First-principles data

YSc2AlN4 (yttrium scandium aluminum nitride) (space group P1), P1 ordering, 58% unlike pairs; rev-vdW-DF2 (remark: doubtful: it includes the strain energy of another functional's geometry); energy relative to the Cm order with 54% unlike pairs: 26.88 meV/atom